Computed values

Calculations on the SiO₂ model cluster SiF₃-OSi(OH)₃ at the second transition state of its silicon–oxygen bond scission by H₃PO₄ in aqueous medium (6 further explicit waters, etchant at 1 mol/L, associative path; at this point: Si-O forms) with ωB97M-V/SMD//B3LYP-D4 yield a bond order (Wiberg) of the Si–O linkage to the departing fragment of 0.67, an IAO partial charge of the central Si of 2.00 e, a net atomic charge of the leaving O from IAO population analysis of -1.02 e and a Si-O Wiberg bond order (forming bond) of 0.06. Calculations on the intermediate in the aqueous cleavage of the Si-O bond of SiF-O at a corner of the cube Si8O12, whose other corners bear H (a cluster model of SiO2) by water (3 further explicit waters, in pure water, associative path; at this point: adduct) with ωB97M-V/SMD//B3LYP-D4 yield a bond order (Wiberg) of the Si–O linkage to the departing fragment of 0.61, an IAO partial charge of the central Si of 1.95 e and a net atomic charge of the leaving O from IAO population analysis of -1.01 e. Calculations on the first transition state in the aqueous cleavage of the Si-O bond of Si-OH at a corner of the cube Si8O12, whose other corners bear H (a cluster model of SiO2) by OH⁻ (3 further explicit waters, etchant at 1 mol/L, associative path; at this point: Si-O forms and H transfer) with ωB97M-V/SMD//B3LYP-D4 yield a bond order (Wiberg) of the Si–O linkage to the departing fragment of 0.77, an IAO partial charge of the central Si of 1.91 e, a net atomic charge of the leaving O from IAO population analysis of -0.90 e and a Si-O Wiberg bond order (forming bond) of 0.19. With ωB97M-V/SMD//B3LYP-D4, we obtain for the first transition state in the aqueous cleavage of the Si-O bond of Si(OSiH3)F2-OSiH3 (a cluster model of SiO2) by acid hydrolysis with H3O⁺ (1 further explicit water, etchant at 1 mol/L, associative path; at this point: Si-O forms) a bond order (Wiberg) of the Si–O linkage to the departing fragment of 0.76, an IAO partial charge of the central Si of 2.02 e, a net atomic charge of the leaving O from IAO population analysis of -1.02 e and a Si-O Wiberg bond order (forming bond) of 0.21. Calculations on the intermediate in the aqueous cleavage of the Si-O bond of Si(CH3)(OH)2-OH (a cluster model of a low-k organosilicate) by acid hydrolysis with H3O⁺ (3 further explicit waters, etchant at 1 mol/L, associative path; at this point: adduct) with ωB97M-V/SMD//B3LYP-D4 yield a bond order (Wiberg) of the Si–O linkage to the departing fragment of 0.42, an IAO partial charge of the central Si of 1.79 e and a net atomic charge of the leaving O from IAO population analysis of -0.70 e. Calculations on the first transition state in the aqueous cleavage of the Si-O bond of Si(OH)3-OH by water (helped by NH3) (3 further explicit waters, etchant at 1 mol/L, associative path; at this point: Si-O forms) with ωB97M-V/SMD//B3LYP-D4 yield a bond order (Wiberg) of the Si–O linkage to the departing fragment of 0.76, an IAO partial charge of the central Si of 1.89 e, a net atomic charge of the leaving O from IAO population analysis of -0.94 e and a Si-O Wiberg bond order (forming bond) of 0.26. Calculations on the intermediate in the aqueous cleavage of the Si-O bond of Si(OH)3-OH by H3PO4 with H3O⁺ (3 further explicit waters, etchant at 1 mol/L, its parts already together, associative path; at this point: adduct) with ωB97M-V/SMD//B3LYP-D4 yield a bond order (Wiberg) of the Si–O linkage to the departing fragment of 0.44. Calculations on the second transition state in the aqueous cleavage of the Si-O bond of Si(OH)F2-OSiH3 (a cluster model of SiO2) by HF (6 further explicit waters, etchant at 1 mol/L, associative path; at this point: H transfer) with ωB97M-V/SMD//B3LYP-D4 yield a bond order (Wiberg) of the Si–O linkage to the departing fragment of 0.45, an IAO partial charge of the central Si of 2.01 e and a net atomic charge of the leaving O from IAO population analysis of -0.89 e. Calculations on the second intermediate in the aqueous cleavage of the Si-O bond of Si(OH)F2-OH by H3PO4 with H3O⁺ (3 further explicit waters, etchant at 1 mol/L, its parts already together, associative path; at this point: adduct) with ωB97M-V/SMD//B3LYP-D4 yield a bond order (Wiberg) of the Si–O linkage to the departing fragment of 0.42, an IAO partial charge of the central Si of 2.00 e and a net atomic charge of the leaving O from IAO population analysis of -0.70 e. With ωB97M-V/SMD//B3LYP-D4, we obtain for the first transition state in the aqueous cleavage of the Si-O bond of Si(OH)2F-OSi(OH)3 (a cluster model of SiO2) by acid hydrolysis with H3O⁺ (4 further explicit waters, etchant at 1 mol/L, associative path; at this point: Si-O forms) a bond order (Wiberg) of the Si–O linkage to the departing fragment of 0.71, an IAO partial charge of the central Si of 1.97 e, a net atomic charge of the leaving O from IAO population analysis of -1.02 e and a Si-O Wiberg bond order (forming bond) of 0.21. With ωB97M-V/SMD//B3LYP-D4, we obtain for the fourth transition state in the aqueous cleavage of the Si-O bond of Si(OSiH3)3-OH (a cluster model of SiO2) by water (helped by NH3) (3 further explicit waters, etchant at 1 mol/L, associative path; at this point: Si-O breaks) a bond order (Wiberg) of the Si–O linkage to the departing fragment of 0.22, an IAO partial charge of the central Si of 1.88 e and a net atomic charge of the leaving O from IAO population analysis of -0.71 e. With ωB97M-V/SMD//B3LYP-D4, we obtain for the intermediate in the aqueous cleavage of the Si-O bond of Si(OSiH3)(CH3)2-OSiH3 (a cluster model of a low-k organosilicate) by HF with HCl (3 further explicit waters, etchant at 1 mol/L, its parts already together, associative path; at this point: adduct) a bond order (Wiberg) of the Si–O linkage to the departing fragment of 0.28, an IAO partial charge of the central Si of 1.70 e, a net atomic charge of the leaving O from IAO population analysis of -0.85 e and a Wiberg bond order (WBO) of the new silicon–fluorine bond of 0.44. With ωB97M-V/SMD//B3LYP-D4, we obtain for the second transition state in the aqueous cleavage of the Si-O bond of Si(OH)3-OH by acid hydrolysis with H3O⁺ (no further explicit waters, etchant at 1 mol/L, associative path; at this point: Si-O breaks) a bond order (Wiberg) of the Si–O linkage to the departing fragment of 0.05, an IAO partial charge of the central Si of 1.99 e and a net atomic charge of the leaving O from IAO population analysis of -0.77 e. With ωB97M-V/SMD//B3LYP-D4, we obtain for the first TS of the aqueous Si(OSiH₃)(OH)₂-OSiH₃ + H₃PO₄ reaction (Si-O bond breaking, cluster model of SiO₂) (2 further explicit waters, etchant at 1 mol/L, associative path; at this point: Si-O forms) a bond order (Wiberg) of the Si–O linkage to the departing fragment of 0.65, an IAO partial charge of the central Si of 1.90 e, a net atomic charge of the leaving O from IAO population analysis of -1.03 e and a Si-O Wiberg bond order (forming bond) of 0.24. With ωB97M-V/SMD//B3LYP-D4, we obtain for the second transition state in the aqueous cleavage of the Si-O bond of Si(NH2)2(OH)-OSiH3 (a cluster model of silicon oxynitride) by H2PO4⁻ (3 further explicit waters, etchant at 1 mol/L, associative path; at this point: Si-O breaks and H transfer) a bond order (Wiberg) of the Si–O linkage to the departing fragment of 0.20, an IAO partial charge of the central Si of 1.82 e and a net atomic charge of the leaving O from IAO population analysis of -0.88 e. With ωB97M-V/SMD//B3LYP-D4, we obtain for the fourth transition state in the aqueous cleavage of the Si-O bond of Si(OH)F2-OH by water (3 further explicit waters, in pure water, associative path; at this point: Si-O breaks) (remark: the vibrations don't confirm a saddle) a bond order (Wiberg) of the Si–O linkage to the departing fragment of 0.18, an IAO partial charge of the central Si of 2.01 e and a net atomic charge of the leaving O from IAO population analysis of -0.77 e. With ωB97M-V/SMD//B3LYP-D4, we obtain for the third intermediate in the aqueous cleavage of the Si-O bond of Si(OSiH3)F2-OSiH3 (a cluster model of SiO2) by acid hydrolysis with H3O⁺ (2 further explicit waters, etchant at 1 mol/L, associative path; at this point: adduct) a bond order (Wiberg) of the Si–O linkage to the departing fragment of 0.36, an IAO partial charge of the central Si of 2.02 e and a net atomic charge of the leaving O from IAO population analysis of -0.81 e. Calculations on the fourth transition state in the aqueous cleavage of the Si-O bond of SiF3-OSiH3 (a cluster model of SiO2) by acetic acid (3 further explicit waters, etchant at 1 mol/L, associative path; at this point: Si-O breaks) with ωB97M-V/SMD//B3LYP-D4 yield a bond order (Wiberg) of the Si–O linkage to the departing fragment of 0.07, an IAO partial charge of the central Si of 2.01 e and a net atomic charge of the leaving O from IAO population analysis of -0.91 e. With ωB97M-V/SMD//B3LYP-D4, we obtain for the intermediate in the aqueous cleavage of the Si-O bond of Si(OH)2-O in the ring Si(OH)2O(SiH2O) (a cluster model of strained SiO2) by OH⁻ with N(CH3)4⁺ (3 further explicit waters, etchant at 1 mol/L, its parts already together, associative path; at this point: adduct) a bond order (Wiberg) of the Si–O linkage to the departing fragment of 0.44, an IAO partial charge of the central Si of 1.85 e and a net atomic charge of the leaving O from IAO population analysis of -1.09 e. Calculations on the first TS for cleaving the Si-O bond of an organosilicate low-k cluster, Si(CH₃)₂(OH)-OSi(OH)₃, by aqueous H₂PO₄⁻ (3 further explicit waters, etchant at 1 mol/L, associative path; at this point: Si-O forms and H transfer) with ωB97M-V/SMD//B3LYP-D4 yield a bond order (Wiberg) of the Si–O linkage to the departing fragment of 0.58, an IAO partial charge of the central Si of 1.68 e, a net atomic charge of the leaving O from IAO population analysis of -1.03 e and a Si-O Wiberg bond order (forming bond) of 0.30. Calculations on the second transition state in the aqueous cleavage of the Si-O bond of Si(OH)3-OGe(OH)3 (a cluster model of SiGe's oxide) by HF2⁻ with NH4⁺ (3 further explicit waters, etchant at 1 mol/L, its parts already together, associative path; at this point: H transfer) with ωB97M-V/SMD//B3LYP-D4 yield a bond order (Wiberg) of the Si–O linkage to the departing fragment of 0.44, an IAO partial charge of the central Si of 1.92 e and a net atomic charge of the leaving O from IAO population analysis of -0.87 e. Calculations on the first transition state in the aqueous cleavage of the Si-O bond of Si(OH)F2-OH by HF with HCl (3 further explicit waters, etchant at 1 mol/L, its parts already together, associative path; at this point: Si-F forms and H transfer) with ωB97M-V/SMD//B3LYP-D4 yield a bond order (Wiberg) of the Si–O linkage to the departing fragment of 0.73, an IAO partial charge of the central Si of 2.04 e, a net atomic charge of the leaving O from IAO population analysis of -0.87 e and a Si-F Wiberg bond order (forming bond) of 0.18.